Task: estimate the rev-vdW-DF2 result for CaZr2O2N2 (Pnma).
Answer: net magnetic moment μ 0.00 μB/atom

Task: estimate the r2SCAN meta-GGA result for NaPbZrVO6 (R3m).
Answer: net magnetic moment μ 0.00 μB/atom

Task: estimate the r2SCAN meta-GGA result for MnAl3N4 (P-43m).
Answer: net magnetic moment μ 0.50 μB/atom

Task: estimate the r2SCAN meta-GGA result for K4MgP14 (P1).
Answer: net magnetic moment μ 0.00 μB/atom

Task: estimate the r2SCAN+rVV10 result for L21 Ru2TiSn.
Answer: net magnetic moment μ 0.00 μB/atom

Q: What does r2SCAN meta-GGA give for Ca2Al3Zr14N19 (P3m1)?
A: The net magnetic moment μ is 0.00 μB/atom.

Task: estimate the r2SCAN meta-GGA result for Sr2AlTa3O11 (R-3c).
Answer: net magnetic moment μ 0.00 μB/atom

Q: What does GGA-PBEsol give for Sc4Ir8GaAl2Sn (P4/mmm)?
A: The net magnetic moment μ is 0.00 μB/atom.

Q: What does r2SCAN+rVV10 give for SiSF8 (P1)?
A: The net magnetic moment μ is 0.00 μB/atom.

Q: What does r2SCAN meta-GGA give for Re3CN (P63mc)?
A: The net magnetic moment μ is 0.00 μB/atom.

Q: What does r2SCAN+U give for V2W2O11 (P21/c)?
A: The net magnetic moment μ is 0.00 μB/atom.

Q: What does r2SCAN+rVV10 give for La2MgZrS6 (P21/c)?
A: The net magnetic moment μ is 0.00 μB/atom.